Simulation summary

We ran LC-ωPBE-D3(BJ)/SMD//B3LYP-D4 on the aqueous reaction HBr + Ge(OH)3(OGe(OH)3) → GeBr(OH)3 + Ge(OH)4 (undissociated molecules at 1 mol/L in pure water, no explicit solvent) (remark: checked against only a few measurements) and found that its Gibbs free energy of reaction at 25 °C is -35.6 kJ mol⁻¹.
When the aqueous-phase reaction between H₂O and InCl₂(AsH₂)(H₂O) forming AsH₃ and InCl₂(OH)(H₂O) (undissociated molecules at 1 mol/L in pure water, no explicit solvent) is calculated with r2SCAN-D4/SMD//B3LYP-D4 (remark: checked against only a few measurements), the Gibbs free energy of reaction at 25 °C is 51.1 kJ mol⁻¹.
When the aqueous reaction NH3 + Si(OH)3(N(SiH3)2) → Si(OH)3(NH2) + SiH3(NHSiH3) (undissociated molecules at 1 mol/L in pure water, no explicit solvent) is calculated with LC-ωPBE-D3(BJ)/SMD//B3LYP-D4 (remark: checked against only a few measurements), the Gibbs free energy of reaction at 25 °C is 6.9 kJ mol⁻¹.
We ran ωB97M-V/SMD//B3LYP-D4 on the aqueous reaction H3PO4 + Si(OH)3(OB(OH)2) → Si(OH)3(OP(O)(OH)2) + B(OH)3 (undissociated molecules at 1 mol/L in pure water, no explicit solvent) (remark: checked against only a few measurements) and found that its Gibbs free energy of reaction at 25 °C is -3.1 kJ mol⁻¹ and its electronic energy change of the reaction is -7.0 kJ mol⁻¹.